In3AlGa2N6 (Cm) by DFT (PBE) (remark: doubtful: it includes the strain energy of another functional's geometry) => mixing energy relative to InGaN2 and InAlN2 in the Cm structure 6.875 meV per atom
In3PSb2 (P3m1), Sn substituting for In (next to 1 P and 3 Sb), 1 in 12 by DFT (PBE) => ΔE_sub 0.5 eV
VMoS2Se2 (P-6m2), neutral Se monovacancy, calculated in a cell of 24 atoms by DFT-LDA => density of electronic states g(E) within roughly 0.4 eV on either side of the Fermi level 0.450 states/eV per atom, spin polarization around the Fermi energy -16.20 %, M_tot per cell 2.107 μ_B, max. atomic spin moment ms 0.610 μ_B
MoTiSi4 (F222), (110) face, 6.1-Å-thick slab by DFT (PBE) => calculated E_gap 0.0 eV